DFT results

1. amorphous Ga-Zn oxide (Ga:Zn = 2:1), O atom (neighbours Ga at 1.83 Å (which has 4 O), Ga at 1.88 Å (4 O), Zn at 2.06 Å (4 O); 2.06 Å from the defect) at an O vacancy (charge +2; the missing O was bonded to 3 Ga; nearest metals Ga at 2.1 Å, Ga at 2.1 Å, Ga at 2.6 Å, Ga at 2.8 Å and Zn at 2.9 Å), 1 eV broadening, energy scale calibrated to ZnO's measured peak: r2SCAN with half a core hole (remark: not checked against measurements; a learned potential made the glass) O K-edge XAS cross section at the maximum of the sole peak 1.14 Mb